Q: What does r²SCAN+rVV10 give for a surface O atom (bonded to 3 Zr; 1.8 Å below the surface's top heavy atom; one of 4 alike) of hydroxylated monoclinic ZrO2(001), with 7.5 bridging OH per nm²?
A: The minimum O–Zr bond length is 2.06 Å and the distance from O to its farthest bonded Zr neighbor is 2.24 Å.